Computed values

We ran DFT-LDA on the (010) surface plane of FeTeS in No. 14 (8.9 Å film) (remark: doubtful: it includes the strain energy of another functional's geometry) and found that its surface energy γ is 0.73 J/m2.
We ran PBE+D3(BJ) on the (112̄0) surface plane of ordered Cd₀.₂Zn₀.₈S₀.₈Te₀.₂ in No. 160 (4.0 Å film) (remark: doubtful: it includes the strain energy of another functional's geometry) and found that its surface energy γ is 0.48 J/m2.
When the (001) surface plane of B20 manganese monosilicide (11.2 Å film) is calculated with MACE-MPA-0 (machine-learned potential), the surface energy γ is 1.97 J/m2.
When the (110) surface plane of half-Heusler ScNiSb (19.2 Å film) is calculated with GGA-PBEsol, the surface energy γ is 1.60 J/m2.